Calculated properties

## FeCo<sub>2</sub> (P-3m1)
optB88-vdW results
density of states within about 0.2 eV of the Fermi level: 1.067 states/eV per atom
mean Fermi velocity: 2.933 10⁵ m/s
spin polarisation near the Fermi level: -63.17 %
largest spin moment on one atom: 2.456 μB

## ordered PtGe<sub>0.5</sub>Si<sub>0.5</sub>, (100)-oriented slab, approximately 7 Å in thickness, {110}-oriented in the parent tetragonal frame, tin in place of the outermost germanium
PBE results
density of states within about 0.2 eV of the Fermi level: 0.340 states/eV per atom

## aluminum (Al), (111) slab, 7.0 Å slab
LDA results
remark: doubtful
density of states within about 0.2 eV of the Fermi level: 0.350 states/eV per atom

## TiVO<sub>4</sub> (Cmmm), (010) slab, 9.9 Å slab
PBE results
density of states within about 0.2 eV of the Fermi level: 0.346 states/eV per atom
spin polarisation near the Fermi level: 99.97 %
largest spin moment on one atom: 1.348 μB

## CuBiOTe (P4/nmm), (100) slab, 6.0 Å slab
r2SCAN results
remark: doubtful
density of states within about 0.2 eV of the Fermi level: 0.146 states/eV per atom

## TiTaSi<sub>4</sub> (C2/m), (100) slab, 20.4 Å slab
LDA results
density of states within about 0.2 eV of the Fermi level: 0.535 states/eV per atom

## nickel trialuminide (NiAl<sub>3</sub>) (C2/m), (010) slab, 8.3 Å slab
WC results
density of states within about 0.2 eV of the Fermi level: 0.414 states/eV per atom

## Sc<sub>3</sub>Al (Pm-3m)
LDA results
density of states within about 0.2 eV of the Fermi level: 1.377 states/eV per atom
mean Fermi velocity: 2.329 10⁵ m/s